First-principles data

| crystal | case | theory | remark | result |
|---|---|---|---|---|
| gaseous ZrCl3(NH2) | name: amidotrichlorozirconium | binary-encounter-Bethe (BEB) theory on G0W0 levels//ωB97X-D3(BJ) | not checked against measurements | peak total electron-impact ionization cross section 17.2 Å²; electron energy at the peak of the ionization cross section 70 eV |
| gaseous Si(NEtMe)(OMe)3 | name: (ethylmethylamino)trimethoxysilane | binary-encounter-Bethe (BEB) theory on Hartree-Fock orbitals with an ωB97M-V threshold | this method missed its lab check | peak total electron-impact ionization cross section 25.0 Å² |
| gaseous VEt3(OH) | name: triethyl(hydroxo)vanadium | binary-encounter-Bethe (BEB) theory on Hartree-Fock orbitals with an ωB97M-V threshold | not checked against measurements | peak total electron-impact ionization cross section 22.0 Å²; electron energy at the peak of the ionization cross section 78 eV |
| gaseous SbHBr | name: bromohydridoantimony | binary-encounter-Bethe (BEB) theory on G0W0 levels//ωB97X-D3(BJ) | this method missed its lab check | peak total electron-impact ionization cross section 9.99 Å² |